Zr2HfGaN4 (P2/m, monoclinic), lattice parameters set to ScHfZr2N4 values | SevenNet-l3i5 (machine-learned potential) | shear modulus (Hill average): 85.72 GPa | Young's modulus (Hill average): 227.2 GPa | Poisson's ratio (Hill average): 0.326 | longitudinal speed of sound in a polycrystal: 6.252 km/s | transverse speed of sound in a polycrystal: 3.180 km/s | elastic Debye temperature: 464.5 K
Au2Si (Fm-3m) | PET-OMat-S (machine-learned potential) | shear modulus (Hill average): 28.19 GPa | Young's modulus (Hill average): 77.50 GPa | elastic constant C11: 150.5 GPa | elastic constant C12: 79.53 GPa | elastic constant C44: 24.16 GPa | Poisson's ratio (Hill average): 0.375